Computed values

Rb3VO3S (P21/m) by DFT-r2SCAN -> bulk modulus 25 GPa